Calculated properties

Within r²SCAN, the (21-30) surface of Sc2Fe3Al (P63/mmc) is found to have a surface energy per unit area of 2.00 J/m2. FeGaAl (I4mm, tetragonal) was studied in r²SCAN, where its crystal density equals 6.53 g/cc, its energy above the convex hull of competing phases equals 68 meV/atom, its crystal binding energy relative to isolated atoms equals 3.82 eV/atom and its D(EF) equals 0.03 per eV per atom. A (111) slab of CuPdS₂ (Pmna, orthorhombic) was studied in r²SCAN, where its work function equals 5.45 eV. Within r2SCAN+rVV10, the (001) surface of (HI)(I2) (P21/c) is found to have a surface energy per unit area of 0.09 J/m2. Within PBEsol, SrNi₂GeAs (I4mm, tetragonal) is found to have a crystal density of 6.82 g/cc, an energy above the convex hull of competing phases of 20 meV/atom and a D(EF) of 0.66 per eV per atom. Within r2SCAN+DMFT at 600 K with a fixed double counting, paramagnetic, AlB2-type ThNi₂ is found to have a paramagnetic DMFT band gap of 0.0 eV, a DMFT mass enhancement of 1.15, a linear specific-heat coefficient γ (DMFT, per f.u.) of 7.1 mJ/(mol K²), a DMFT local moment μ_loc (instantaneous) of 0.984 μB and a long-lived local magnetic moment (DMFT) of 0.05 μB. MgAl₂GeN₄ (I4̄2m, tetragonal) was studied in diffusion Monte Carlo on cohesion (with LDA's fixed nodes), where its E_coh (DMC) equals 5.15 eV/atom. Measurements on Li2SnS3 (C2/c) find a density of 3.507 g/cm³ (monoclinic, X-ray density). Within r²SCAN, Li₂SnS₃ (C2/c, monoclinic) is found to have a crystal density of 3.47 g/cc, an energy above the convex hull of competing phases of 8 meV/atom and a crystal binding energy relative to isolated atoms of 3.59 eV/atom. Within r²SCAN, Fe₃NiSi (R3̄m, rhombohedral) is found to have a formation energy per atom of -0.24 eV/atom. As measured, Ca2P2O7·2H2O (P-1) has a density of 2.51 g/cm³ (triclinic). t-CPPD (Ca₂P₂O₇·2H₂O) was studied in r2SCAN+rVV10, where its crystal density equals 2.63 g/cc, its energy above the convex hull of competing phases equals 10 meV/atom and its crystal binding energy relative to isolated atoms equals 5.09 eV/atom. AgSnF₆ (P1̄, triclinic) was studied in r2SCAN+DMFT at 600 K, paramagnetic, where its largest unscreened (instantaneous) local moment along one axis within DMFT equals 0.96 μB, its max. long-lived local moment mz (DMFT, PM phase) equals 0.92 μB and its Eg (DMFT, paramagnetic) equals 4.8 eV. Measurements on CaSe (Fm-3m) find a formation enthalpy of -368.4 kJ/mol. rock-salt CaSe (Fm-3m) was studied in r2SCAN+rVV10, where its formation energy per atom equals -2.34 eV/atom.